r²SCAN with a full core hole run on amorphous Ga-Zn oxide (Ga:Zn = 1:1), O atom (of a hydroxyl; neighbours Ga at 1.85 Å (which has 4 O), Ga at 1.88 Å (4 O); H at 1.028 Å; 1.03 Å from the defect) at interstitial H (charge +1; as a hydroxyl; nearest metals Ga at 2.4 Å, Ga at 2.5 Å, Ga at 2.5 Å, Zn at 2.6 Å and Zn at 2.7 Å), 1 eV broadening, energy scale calibrated to ZnO's measured peak (remark: not checked against measurements; a learned potential made the glass) finished: O K-edge absorption cross section at the 1st of 2 peaks = 1.09 Mb, O K-edge absorption cross section at the 2nd of 2 peaks = 1.59 Mb
r²SCAN with half a core hole run on amorphous InGaZnO4 of low density (5.24 g/cm³), O atom (neighbours Zn at 1.84 Å (which has 3 O), Ga at 1.85 Å (4 O), Zn at 1.89 Å (3 O); 2.8 Å from the defect) at an O vacancy (charge +2; the missing O was bonded to 1 In and 3 Zn; nearest metals In at 2.2 Å, Zn at 2.3 Å, Zn at 2.4 Å, Zn at 2.5 Å and Ga at 3.6 Å), 1 eV broadening, energy scale calibrated to ZnO's measured peak (remark: not checked against measurements; a learned potential made the glass; includes a lasting rearrangement of the glass) finished: O K-edge absorption cross section at the 1st of 3 peaks = 1.17 Mb, O K-edge absorption cross section at the 2nd of 3 peaks = 0.75 Mb, O K-edge XANES peak cross-section (peak 3 of 3) = 0.66 Mb